With r2SCAN+rVV10, we obtain for hydridodimethylaluminium adsorbed on a-SiO2 with an OH site density of 4.1 sites/nm² (1.45 nm² surface unit cell) (remark: one patch of a glass that a learned potential made; the slab has a lower form) a change in the cell's dipole moment on adsorption (positive if its positive end points outward) of -0.17 e Å, a zero-point vibrational energy correction to E_ads of 0.07 eV and a harmonic entropy change of adsorption, ΔS_ads(250 °C, 1 bar) of -190 J/(mol K).